compound & symmetry & system & functional & remark & result \\
\hline
H-covered 4H-SiC(000-1) & - & neutral N atom on Si's site, 0.98 nm² cell & r2SCAN+rVV10 & charges from the smooth valence density & Bader charge of the N atom (in the sixth atomic layer) -0.70 e \\
Cl on O's site in amorphous InGaZnO4 of low density (5.24 g/cm³) & - & Fermi level at the conduction band minimum, against ½Cl2 and ½O2 & HSE & a learned potential made the glass; not checked against measurements; some of its traps are shallow in r2SCAN, and may ionise in a larger cell & site-to-site standard deviation of the formation energy in charge state -1 0.47 eV \\
H-covered Si(001)-2×1, with one P atom just under the site & - & reaction Ge2H6(g) + H* → GeH3* + GeH4(g) (exchange with a surface group; the two bonds swap partners) at a surface Si atom, 2.36 nm² cell & transition-state theory on r2SCAN+rVV10 & not checked against measurements; a lower path may exist; its electronic state is in doubt & log10 of the rate coefficient in s⁻¹ for crossing the barrier out of the adsorbed state at 800 °C 4.7 \\
wurtzite Al0.75Sc0.25N with O on 6.25% of the anion sites and compensating vacancies on 2.08% of the cation sites & - & (0001) film at -1% biaxial strain, one quasi-random Al35Sc12N45O3 cell, single domain & r²SCAN & not checked against measurements & stress-form piezoelectric constant (e33) 1.74 C/m²; stress-form piezoelectric constant (e31) -0.69 C/m²; stress-form piezoelectric constant (e15) -0.32 C/m²; e31,f -1.45 C/m² \\
aqueous cleavage of the Si-N bond of Si(OH)3-NHSiH3 (a cluster model of silicon nitride) by water (helped by acetic acid) & - & 3 extra explicit H2O, [etchant] = 1 M, associative pathway & B3LYP-D4/C-PCM & this method missed its lab check; ωB97M-V's Si-N barriers are far below those from measured etch rates & Gibbs free energy increase at 25 °C between the two points that define the ωB97M-V barrier 46.3 kJ/mol \\
cubic perovskite strontium titanium oxide & - & substitutional sulfur on the oxygen site & r²SCAN & - & shortest S–O bond length, q = +4 1.58 Å; off-center distance of the S dopant, charge state +4 0.13 Å \\
moly disilicide & I4/mmm, #139 & C11b structure, equibiaxial tension in the (001) plane, out-of-plane stress relaxed & r²SCAN & - & average biaxial true stress at 12% equibiaxial strain 33.3 GPa; average biaxial true stress at 14% equibiaxial strain 34.2 GPa; average biaxial true stress at 16% equibiaxial strain 34.2 GPa; average biaxial true stress at 18% equibiaxial strain 33.3 GPa \\
gas-phase formation of Rh(CH$_{3}$O)(CO)$_{2}$ and CH$_{3}$CHCH$_{2}$ from Rh(CH$_{2}$CHCH$_{2}$)(CO)$_{2}$ and CH$_{3}$OH by protonolysis & - & - & ωB97X-D3(BJ) & - & Rh-O distance (new bond, first product) 1.88 Å; Rh-O Mayer BO (bond formed, product 1) 0.69; q_Rh (Hirshfeld, product 1) 0.31 e; r(H–C) for the bond formed in the second product 1.10 Å; Mayer bond order of the second product's new hydrogen–carbon bond 0.96 \\
bare Ir(111) surface & - & ordered monolayer of the phosphonic acid C12H27O3P (R-PO(OH)2 → RPO3H* + ½ H2, R = dodecyl), areal density 4.49 nm⁻², 2-molecule supercell & optB88-vdW on rev-vdW-DF2 geometries & not checked against measurements; a thicker slab probably binds a little more strongly & reaction energy per molecule relative to the uncoated surface and gas-phase molecules (negative = favorable) -2.65 eV \\
clean Si(001)-2×1 with its top two layers of Ge & - & reaction SiH4(g) → SiH3* + H* (dissociative adsorption) at the two atoms of one dimer (bare Ge and bare Ge), 2.36 nm² surface cell & HSE06-D3(BJ)//r2SCAN+rVV10 & not checked against measurements & binding energy before reaction (negative if bound) -0.43 eV; E$_{rxn}$ (product vs. separated reactants) -1.60 eV \\
clean Si(111)-2×2 with adatoms & - & band of the antisymmetric B-H stretch of BH3 bonded to Si (2 modes per cell) at the reacting site after the step B2H6(g) → BH3* + BH3(g) (at an adatom and the nearest rest atom (bare Si and bare Si)), cell area 1.5 nm² & r2SCAN+rVV10 & the product may have lower forms & intensity-weighted average harmonic wavenumber 2439 1/cm; fundamental frequency in the Morse oscillator model 2332 1/cm; harmonic freq. (deuterated, H → D) 1814 1/cm \\
gaseous As4 & - & name: tetraarsenic & PBE0-D3(BJ)//ωB97X-D3(BJ) & - & IE_v 8.82 eV; AIE 8.35 eV \\
neutral Ne atom interacting with a neutral Nb atom in vacuum & - & energies in the center-of-mass system, collision at zero impact parameter, lowest state found & scalar-relativistic r2SCAN & not checked against measurements & minimum interatomic separation R$_{min}$ in a collision at 1 eV 1.935 Å; minimum interatomic separation R$_{min}$ in a collision at 3 eV 1.717 Å; minimum interatomic separation R$_{min}$ in a collision at 10 eV 1.464 Å; minimum interatomic separation R$_{min}$ in a collision at 30 eV 1.203 Å; minimum interatomic separation R$_{min}$ in a collision at 100 eV 0.904 Å; minimum interatomic separation R$_{min}$ in a collision at 300 eV 0.680 Å \\
tungsten silicide & I4/mmm, #139 & vacancy-mediated migration of lithium, on the Si sublattice, in a pair with one Si vacancy & optB86b-vdW on r2SCAN geometries & not checked against measurements; may not be converged with the cell's size & vacancy–solute binding energy, positive for attraction -0.44 eV \\
clean NiSi(010) surface (indexed in Pnma with b as the shortest axis) & - & surface Ni atom (bonded to 4 Si, and to 2 C of the adsorbate; 0.2 Å above the adsorbate-free surface's top heavy atom) beside intact adsorbed hexafluoroacetylacetone (enol), adsorbate coverage of 0.89 per nm² & r2SCAN ΔSCF on r2SCAN+rVV10 geometries & its lab check passed, but had no case like this; the thin slab distorts; the surface is metastable, as it has a lower form; its calibration, in a metal, may not carry over & Ni 2p3/2 BE (vs. E$_{F}$, one-point calibration to experiment) 853.52 eV \\
the gas-phase reaction NbF4(NEt2) → NbF4 + NEt2 & - & - & a collision-limit estimate on PBE0-D3(BJ) & not checked against measurements & log10(k∞,max/s⁻¹) at 200 °C -12.1; log10(k∞,max/s⁻¹) at 300 °C -6.5; log10(k∞,max/s⁻¹) at 400 °C -2.6 \\